Calculated properties

According to r²SCAN+rVV10, BaTb2Te4 [Pnma] has a Ba 5p orbital occupancy per atom of 6.0, an occupied Ba 5p band centre relative to the VBM of -13.33 eV, a Tb 5d orbital occupancy per atom of 1.9, a Te 5s orbital occupancy per atom of 1.7, an occupied Te 5s band centre relative to the VBM of -10.38 eV and a Te 5p orbital occupancy per atom of 4.8.
At the r²SCAN+rVV10 level, C₁₀H₉N₃O₄ [#2] shows a hole effective mass mh* at 12° to the [1−10] axis of 5.1 m_e, a valence-band hole effective mass at an angle of 15° to the reciprocal axis c* of 11 m_e and a hole effective mass mh* at 20° to the [110] axis of 46 m_e.
At the hybrid DFT (HSE06) level, La₆GeSe₄ [#63] shows a maximum magnitude of the atomic-sphere moment μ(La) of 0.14 μ_B.
At the r²SCAN+rVV10 level, ThRbSe₂Cl [#11] shows a density of states effective mass for electrons of 1.8 m_e, a Nc at 300 K of 6.1e+19 cm⁻³, an energy separation between the two lowest conduction bands of 0.25 eV, an effective mass of a hole (m*h) of 3.6 m_e, a hole DOS effective mass of 5.7 m_e and a VB effective density of states at 300 K of 3.5e+20 cm⁻³.
According to r²SCAN+U, RbFeCl₃·2H₂O [#54] has a H 1s orbital occupancy per atom of 0.4, an occupied H 1s band centre relative to the VBM of -8.28 eV, a Cl 3p orbital occupancy per atom of 5.7 and an occupied Cl 3p band centre relative to the VBM of -2.45 eV.
According to r²SCAN shifted to the HSE06 gap, Sr2TaO3N [Immm] has a long-wavelength limit of the optical refractive index n∞ of 2.22, an optical permittivity ε_opt of 4.92, a n(589 nm) of 2.33, a long-wavelength refractive-index anisotropy of 0.345, a birefringence (λ = 589 nm) of 0.576 and a photon energy hν at the 1 per micron onset of direct absorption of 1.87 eV.
According to hybrid DFT (HSE06), SnMgP₂ [#122] has a calculated direct band gap of 2.10 eV, a calculated band gap with SOC of 2.09 eV and a calculated direct gap Eg,dir with spin-orbit coupling included of 2.09 eV.
According to DFT (r2SCAN), GaPdRhMg [#216] has an elastic stiffness constant C11 of 157 GPa, an elastic stiffness constant C12 of 155 GPa and an elastic stiffness constant C44 of 85.2 GPa.
At the DFT (r2SCAN) level, Ti₂Sc₂CSb₂ [#139] shows a modulus of rigidity of 53.8 GPa, a Young's modulus (Y) of 135 GPa, a Poisson ratio of 0.26, a ρ_calc of 5.58 g/cm^3, an inverse volume compressibility of 93.4 GPa and an elastic anisotropy (universal index) of 0.55.
At the r²SCAN+rVV10 level, Ac₂SrS₄ [#122] shows a valence-band separation Ev1 − Ev2 of 0.00 eV.
According to r²SCAN+rVV10, Ba3SbP [P21/c] has a hull distance of 29 meV/atom, a cohesive energy of the solid of 3.85 eV atom⁻¹, a ρ_calc of 4.75 g/cm^3 and a ΔEf with SOC of -1.252 eV atom⁻¹.
At the r²SCAN+rVV10 level, ordered CdTe₀.₅S₀.₅ [#160] shows an effective mass of conduction electrons within the a–b plane of 0.12 m_e and an electron effective mass along the c axis of 0.14 m_e.